rhombohedral Li2HfTaIrPtGa2 in R3m, no. 160
functional: HSE06 hybrid DFT
ΔEf: -0.83 eV per atom

monoclinic Ge2B2O7 in C2/m, no. 12
functional: r2SCAN meta-GGA
ΔEf: -2.00 eV per atom

hexagonal HoHg3 in P6_3/mmc, no. 194
functional: r2SCAN meta-GGA
ΔEf: -0.41 eV per atom

monoclinic AgSbTe in C2/c, no. 15
functional: r²SCAN+rVV10
ΔEf: -0.02 eV per atom

rhombohedral Cu3BO3 (copper(I) borate) in R-3c, no. 167
functional: r²SCAN+U
ΔEf: -1.28 eV per atom

chalcopyrite-type CuPN2
functional: r²SCAN+rVV10
ΔEf: -0.33 eV per atom

rhombohedral AgAuCl2 in R-3m, no. 166
functional: HSEsol
ΔEf: -0.38 eV per atom

Heusler Ru2HfSn
functional: r2SCAN meta-GGA
ΔEf: -0.69 eV per atom

monoclinic Cs12Cd13Te22 in P2, no. 3
functional: r²SCAN+rVV10
ΔEf: -0.81 eV per atom

trigonal Al2Ta6O11 in P-3m1, no. 164
functional: r2SCAN meta-GGA
ΔEf: -2.73 eV per atom

Th2SiH2S in P-3m1
functional: r2SCAN meta-GGA
ΔEf: -1.15 eV per atom

rhombohedral Ti4SiC3 in R-3m, no. 166
functional: r2SCAN meta-GGA
ΔEf: -0.93 eV per atom

rhombohedral Hg6Cd in R-3, no. 148
functional: DFT-LDA
ΔEf: 0.00 eV per atom

rhombohedral NaLiYScSeS3 in R3m, no. 160
functional: r2SCAN meta-GGA
ΔEf: -2.02 eV per atom

monoclinic AlVO4 (aluminum vanadate) in P2/c, no. 13
functional: r2SCAN meta-GGA
ΔEf: -2.79 eV per atom

Be3PoTe2 in Imm2
functional: r²SCAN+rVV10
ΔEf: -0.34 eV per atom

Na2PbNiO4 in P4122
functional: r²SCAN+U
ΔEf: -1.46 eV per atom

monoclinic KNbWO6 in P2, no. 3
functional: r²SCAN+U
ΔEf: -2.60 eV per atom

orthorhombic Th(CN2)2 in Fddd, no. 70
functional: r2SCAN meta-GGA
ΔEf: -0.84 eV per atom

cubic ErZr3Hg4 in Im-3m, no. 229
functional: r2SCAN meta-GGA
ΔEf: -0.27 eV per atom

WO3 in P6
functional: r²SCAN+U
ΔEf: -2.19 eV per atom
lab value: WO3 (P21/c): formation enthalpy = -201.45 kcal/mol (298 K, yellow form)

rhombohedral BaCo2MnO6 in R-3, no. 148
functional: r²SCAN+U
ΔEf: -1.89 eV per atom

WSeS in Pnnm
functional: r²SCAN+D4
ΔEf: -0.77 eV per atom

orthorhombic YAlSi2 in Cmcm, no. 63
functional: r²SCAN+rVV10
ΔEf: -0.42 eV per atom